First-principles data

compound, symmetry, functional, remark, magnetic moment [μB/atom]
hcp elemental lead, -, r2SCAN, -, 0.00
Hg₂Pd₃NbSe₆, "P-3m1, trigonal", r2SCAN, -, 0.00
NaMg₂Pt, "Fm-3m, cubic", r2SCAN, -, 0.00
Ru3Nb3Te8, R3, r2SCAN+rVV10, the magnetic order is undecided, 0.00
CaCdB2O5, P21/c, r2SCANh, -, 0.00
AgMnCl₄, "P2₁/c, monoclinic", r2SCAN+U+rVV10, -, 0.67
Cs2CrSnCl6, I4/mmm, r2SCAN+U+rVV10, -, 0.00
Th₂FeOs₃, "P6₃/mmc, hexagonal", r2SCAN, -, 0.00
AlB2-type CaGa2, P6/mmm, r2SCAN, -, 0.00
K₂ReF₆ (dipotassium hexafluororhenate), "P-3m1, trigonal", PBE, -, 0.00
(N₄H₄)(Cl₂)₂, "P-1, triclinic", r2SCAN+rVV10, -, 0.00
CaBi₃O₄Br₃, "I4mm, tetragonal", r2SCAN+rVV10, -, 0.00